Simulation summary

Task: estimate the HSE result for MgAl2SiN4 [I-42m].
Answer: E_form -1.3 eV/atom

Task: estimate the r2SCANh result for Cu2Mg28AlO32As [Cmmm] (non-spin-polarized).
Answer: E_form -2.7 eV/atom

Task: estimate the r²SCAN result for RhSbSe [P213].
Answer: E_form -0.6 eV/atom

Task: estimate the r²SCAN result for V2NaO4 [C2/c].
Answer: E_form -2.5 eV/atom

Task: estimate the r2SCAN+rVV10 result for K3Sb2Cl9 [Pnma].
Answer: E_form -1.6 eV/atom

Q: What does r²SCAN give for TlPd6Zr [P4/mmm]?
A: The E_form is -0.6 eV/atom.

Q: What does r²SCAN give for ThSmCN [R3m]?
A: The E_form is -1.1 eV/atom.

Q: What does r²SCAN give for CoFeMn2 [F-43m]?
A: The E_form is 0.0 eV/atom.

Task: estimate the r²SCAN result for TiTa3C4 [Pm-3m].
Answer: E_form -0.8 eV/atom

Task: estimate the r²SCAN result for SnNiMgO4 [P4122].
Answer: E_form -2.0 eV/atom

Q: What does r²SCAN give for KMgCl3 [Pnma]?
A: The E_form is -2.2 eV/atom.

Q: What does HSE give for Ti8O13 [R-3]?
A: The E_form is -3.1 eV/atom.

Task: estimate the r²SCAN result for WIr7N16 [P1].
Answer: E_form 0.3 eV/atom

Task: estimate the HSE result for Cd3SiO5 [P4/nmm].
Answer: E_form -1.7 eV/atom

Task: estimate the r2SCAN+rVV10 result for Rh2Sb [Pnma].
Answer: E_form -0.4 eV/atom

In the lab, Pb2Bi2Te5 (P-3m1) shows a formation enthalpy of -225 kJ/mol, or -0.259 eV/atom.
Task: estimate the r2SCAN+rVV10 result for Pb2Bi2Te5 [P-3m1].
Answer: E_form -0.4 eV/atom

Task: estimate the r2SCAN+U result for Li3Ni2SbO6 [C2/m].
Answer: E_form -1.8 eV/atom

Q: What does r²SCAN give for AgPdY [Cmcm]?
A: The E_form is -0.6 eV/atom.

Q: What does r²SCAN give for CaSrGe [Pnma]?
A: The E_form is -0.7 eV/atom.

Task: estimate the r2SCAN+rVV10 result for LiCN5H2 [P21/c].
Answer: E_form -0.2 eV/atom

Q: What does r²SCAN give for Hf23PtN12 [Pmm2] (non-spin-polarized)?
A: The E_form is -1.3 eV/atom.

Task: estimate the r²SCAN result for Ga2Zn3Ca3 [Cmcm].
Answer: E_form -0.4 eV/atom

Task: estimate the r²SCAN result for InNiMg [P63/mmc].
Answer: E_form -0.2 eV/atom

Q: What does r2SCAN+rVV10 give for Bi3Se2S2 [C2/m]?
A: The E_form is -0.3 eV/atom.